First-principles data

barium in Ga19In17N36 of thickness 10 nm
functional: drift-diffusion with HSE06 capture coefficients and radiative matrix elements
log10 of the internal quantum efficiency at 10 A/cm²: -2.18 %